DFT results

| Crystal | System | Method | Remark | Nuclear quadrupole coupling constant C_Q of ¹⁷O [MHz] | η_Q |
|---|---|---|---|---|---|
| a-InGaZnO4 cooled at a rate of 270 × 10¹² K/s | O atom (neighbours Ga at 1.83 Å (which has 4 O), Ga at 1.86 Å (3 O), Zn at 1.97 Å (4 O); 3.02 Å from the defect) at an O vacancy (charge 0; the missing O was bonded to 1 In, 1 Ga and 1 Zn; nearest metals Zn at 1.3 Å, Ga at 2.0 Å, In at 2.4 Å, Ga at 3.2 Å and Ga at 3.5 Å) | LAK on r2SCAN geometries | such values missed their lab check; a learned potential made the glass | 3.34 | 0.48 |